Calculated properties

NbSe (niobium monoselenide) (space group P6$_3$/mmc) by r²SCAN+rVV10 => volume 17.7 Å³ per atom
Cr2GeO5 (space group Cmcm) by HSE06 => volume 10.7 Å³ per atom
Sn$_3$Hf$_5$B (space group P6$_3$/mcm) by r2SCAN => volume 19.7 Å³ per atom
MoAl$_{24}$Y$_7$O$_{48}$ (space group C2) by r2SCAN => volume 10.6 Å³ per atom
In$_5$La$_3$O$_{12}$ (space group Ia-3d) by HSE06 => volume 14.9 Å³ per atom
Au$_3$Ba$_6$Sb (space group P2$_1$/m) by r2SCAN => volume 42.5 Å³ per atom
HfTiAl (space group P63/mmc) by r2SCAN => volume 18.1 Å³ per atom
Ca16Sn15AsO48 (space group P-1) by r²SCANh => volume 12.2 Å³ per atom
WPa$_3$Li$_{12}$Se$_{16}$ (space group P1) by r2SCAN => volume 21.6 Å³ per atom
Bi$_2$Hf (space group P-3m1) by r²SCAN+D4 => volume 28.9 Å³ per atom
Ti$_7$HfCr$_8$F$_{48}$ (space group I4/mmm) by r²SCAN+U => volume 15.7 Å³ per atom
Zr$_8$ZnN$_4$ (space group I4/m) by r²SCAN+rVV10 => volume 16.1 Å³ per atom
CuPdMg$_3$ (space group Cmcm) by PBEsol => volume 16.7 Å³ per atom
In$_3$PS$_3$ (space group P3m1) by r²SCAN+rVV10 => volume 24.4 Å³ per atom
RbGeIO$_6$ (space group P312) by HSE06 => volume 15.7 Å³ per atom
NbRbN$_2$ (space group Pbca) by r2SCAN => volume 19.4 Å³ per atom